| crystal | space group | functional | remark | highest Γ-point phonon frequency [1/cm] |
|---|---|---|---|---|
| Pd4Au | #71 | EAM (force field) | without LO-TO splitting | 193 |
| PtNi2Cu5 | I4/mmm | DFT-PBEsol | without LO-TO splitting | 273 |
| BaCu2Al | #194 | PET-OMat-S (machine-learned potential) | without LO-TO splitting | 296 |
| NbCo2Al3 | #123 | SevenNet-l3i5 (machine-learned potential) | without LO-TO splitting | 396 |
| Cd4HgS4Se | #8 | DFT-PBEsol | without LO-TO splitting | 290 |
| FePd6Au5 | #65 | DFT-r2SCAN | without LO-TO splitting | 191 |
| Ag2SiTe3 | #9 | MACE-MPA-0 (machine-learned potential) | without LO-TO splitting | 324 |
| LiSr2RuO6 | I4/m | SevenNet-l3i5 (machine-learned potential) | without LO-TO splitting | 695 |
| Zr2TiSi2 | P4/mbm | DFT-PBEsol | without LO-TO splitting | 429 |
| magnesium molybdate | #15 | rVV10 | without LO-TO splitting | 887 |
| TaIr2 | I41/amd | PET-OMat-S (machine-learned potential) | without LO-TO splitting | 196 |
| Y6Al2N | #225 | DFT-PBEsol | without LO-TO splitting | 423 |
| SnGeSiO6 | P312 | rigid-ion Morse (force field) | without LO-TO splitting | 912 |
| Sr2IrZn | #160 | DFT-PBEsol | without LO-TO splitting | 217 |
| PtNi4Cu4 | #139 | EAM (force field) | without LO-TO splitting | 265 |
| VCo4Al5 | #123 | SevenNet-0 (machine-learned potential) | without LO-TO splitting | 349 |